When Cs4BiBr3 [C2/m] is calculated with HSE06+D3, the mean atomic volume is 40 Å^3/atom.
When CsSiBr3 [R3m, no. 160] is calculated with r2SCAN meta-GGA, the crystallographic density D_x is 3.65 g cm⁻³, the E_compound − E_competing phases is 139 meV atom⁻¹ and the cohesive energy E_c is 3.00 eV atom⁻¹.
When SnAgSr [P-6m2, no. 187] is calculated with r2SCAN meta-GGA, the E_f is -0.6 eV atom⁻¹.
We ran r²SCAN0 on Ba2LiNaF6 [Fm-3m, no. 225] and found that its net magnetic moment μ is 0.0 μ_B/atom.
When AgK2As [Cmcm, no. 63] is calculated with r2SCAN meta-GGA, the theoretical smallest direct band-gap energy E_g,dir is 1.61 eV.
We ran r²SCAN+rVV10 on V2SI2 [I4/mmm, no. 139] and found that its E_f is -0.7 eV atom⁻¹.
We ran r2SCAN meta-GGA on AlAuRb2C6 [Pmm2, no. 25] and found that its crystallographic density D_x is 3.59 g cm⁻³, its E_compound − E_competing phases is 368 meV atom⁻¹ and its cohesive energy E_c is 5.20 eV atom⁻¹.
We ran r²SCAN+rVV10 on AuRbI3 [I4/mmm, no. 139] and found that its E_f is -0.7 eV atom⁻¹.
We ran r²SCAN+U on Fe2BaO4 [R3, no. 146] and found that its crystallographic density D_x is 4.19 g cm⁻³. When Fe2BaO4 (hexagonal, P63/mmc) is measured, the density is 4.78 g/cm³ (298 K, X-ray).
We ran r2SCAN meta-GGA on CuCl2 [P21/c, no. 14] and found that its net magnetic moment μ is 0.0 μ_B/atom.
We ran HSE06 hybrid DFT on alpha-GaPO4 [P3121] and found that its E_f is -2.2 eV atom⁻¹. Measurements on it find a formation enthalpy of -1413 kJ/mol (trigonal).
We ran GGA-PBE on Fe9Mn3B2P4 [P-62m, no. 189] and found that its crystallographic density D_x is 6.99 g cm⁻³, its E_compound − E_competing phases is 89 meV atom⁻¹, its cohesive energy E_c is 4.95 eV atom⁻¹ and its total DOS at the Fermi energy is 0.58 per eV per atom.